compound	symmetry	functional	result
monoclinic Pd₃NiZrHf₂As₄	Pm	r²SCAN	Hf 5d contribution to N(EF) in states per eV per Hf atom 0.12; Zr 4d contribution to N(EF) in states per eV per Zr atom 0.13; Ni 3d contribution to N(EF) in states per eV per Ni atom 0.14; Pd 4d contribution to N(EF) in states per eV per Pd atom 0.053; As 4s contribution to N(EF) in states per eV per As atom 0.003; As 4p contribution to N(EF) in states per eV per As atom 0.058
hexagonal TiMnP (titanium manganese phosphide)	P-62m	r²SCAN	Ti 3d contribution to N(EF) in states per eV per Ti atom 0.61; Mn 3d contribution to N(EF) in states per eV per Mn atom 0.69; P 3p contribution to N(EF) in states per eV per P atom 0.067
rhombohedral Ca-Au-Bi compound Ca₃Au₈Bi	R3m	r²SCAN	Ca 3d contribution to N(EF) in states per eV per Ca atom 0.25; Au 5d contribution to N(EF) in states per eV per Au atom 0.081; Bi 6s contribution to N(EF) in states per eV per Bi atom 0.030; Bi 6p contribution to N(EF) in states per eV per Bi atom 0.59
orthorhombic Y-Co-Ga compound YCo₅Ga₇	Imm2	r²SCAN	Y 4d contribution to N(EF) in states per eV per Y atom 0.39; Co 3d contribution to N(EF) in states per eV per Co atom 0.75; Ga 4s contribution to N(EF) in states per eV per Ga atom 0.032; Ga 4p contribution to N(EF) in states per eV per Ga atom 0.17